Calculated properties

r2SCAN meta-GGA run on ordered CdGe0.5Si0.5P2 (I-4) finished: m_e* = 0.26 mₑ
DFT-LDA run on Ti5Nb3C4 (Cm), neutral B interstitial, 24-atom cell, from the pure elements (remark: doubtful: it includes the strain energy of another functional's geometry) finished: energy of formation = -1.4 eV
r2SCAN meta-GGA run on Y3MnAl3Ge2 (P-62m) (remark: doubtful) finished: elastic Debye temperature θ_D = 438.5 K
optB86b-vdW run on Cd3SSe2 (P3m1), In(Cd) defect (site 3 of 6), site fraction 1/18 (remark: doubtful: it includes the strain energy of another functional's geometry) finished: substitutional energy = 0.7 eV
r2SCAN meta-GGA run on Ag8Ge (I4/mmm), (100) surface, 17.2 Å film finished: electron work function = 4.1 eV
GGA-PBEsol run on CaPt3Al2 (P6/mmm) finished: heat of formation = -1.0 eV per atom
r2SCAN meta-GGA run on (110) ZrPt5Zn4 surface (P4/mmm), 4.1 Å thick film finished: electron work function = 4.5 eV
HSE06 hybrid DFT run on tavorite FeSO4F (C2/c), Mn(Fe) defect, site fraction 1/4 (remark: not the ground state; doubtful: it includes the strain energy of another functional's geometry) finished: substitutional energy = -0.1 eV
GGA-PBEsol run on ZrSbSe (Immm) finished: DOS within ~0.2 eV of E_F = 0.179 states/eV per atom, arithmetic mean of the Voigt and Reuss shear moduli = 52.97 GPa, VRH-averaged elastic modulus E = 132.4 GPa, ν_VRH = 0.250, polycrystalline longitudinal elastic wave velocity v_l = 4.714 km s⁻¹, polycrystalline transverse sound velocity = 2.722 km s⁻¹
HSE06 hybrid DFT run on cubic BaFeO3, Cu(Fe) defect, site fraction 1/7 (remark: doubtful: the cells may differ in a second way, such as a distortion that only some of them made, so their differences needn't come from the stated change) finished: largest single-site spin moment (m_max) = 3.443 μ_B
GGA-PBEsol run on RuPtZnAl (F-43m) finished: bulk modulus K = 216 GPa
HSE12 run on (001) Ta3Nb8 surface (C2/m), 18.6 Å thick film finished: electron work function = 3.7 eV
DFT-LDA run on SiC (P3m1), Se substituting for C (site 5 of 5), 1 in 20 (remark: doubtful: it includes the strain energy of another functional's geometry) finished: substitutional energy = 3.5 eV
r2SCAN meta-GGA run on In5GaP4As2 (P3m1), As(P) (q = 0) defect (site 1 of 4), calculated in a cell of 36 atoms finished: average displacement of first-nearest-neighbor atoms away from the defect site = 0.061 Å, greatest distance moved by any host atom = 0.070 Å
r²SCAN+D4 run on (001) Ag4Cu3 surface (C2/m), 22.6 Å thick film finished: specific surface energy = 1.3 J m-2
HSEsol+SOC run on (100) BaCu2Si surface (Pmmn), 12.5 Å thick film finished: electron work function = 2.9 eV
BEEF-vdW run on TiIrSi (P31m), neutral Ti-on-Ir antisite, 27-atom cell (remark: doubtful: the average over energy may be far from the value at the Fermi level itself, and can even change the other way) finished: DOS within ~0.4 eV of E_F = 0.639 states/eV per atom
BLYP run on (010) PtPdIn surface (C2/m), 8.2 Å thick film finished: DOS within ~0.2 eV of E_F = 0.448 states/eV per atom
r2SCAN meta-GGA run on (101) PdAg4Zn5 surface (P4/mmm), 9.1 Å thick film finished: electron work function = 4.1 eV
SevenNet-0 (machine-learned potential) run on Ba3Mg4Au4 (Immm) finished: heat of formation = -0.6 eV per atom
GGA-PBEsol run on Ir2CoZn, (100)-oriented film, ~9 Å thick, outermost Co replaced by Fe (remark: doubtful) finished: electron work function = 5.1 eV
rev-vdW-DF2 run on AgCu2PS4 (Pmn21), Pd substituting for Cu, 25% Pd (remark: doubtful: the moment doesn't fit the electron count, so bands are partly filled on this k-mesh) finished: calculated widest band gap in the vicinity of the Fermi level = 0.805 eV, calculated energy gap between occupied and unoccupied states = 0.000 eV
PBE0 run on corundum-type indium oxide finished: calculated widest band gap in the vicinity of the Fermi level = 3.533 eV, calculated energy gap between occupied and unoccupied states = 3.533 eV; vs lab value: optical gap = 3.7 eV (corundum (α))
HSE06@PBE run on (11-20) Pb3SSe2 surface (P-3m1), 8.5 Å thick film finished: valence band maximum below the vacuum level = 5.0 eV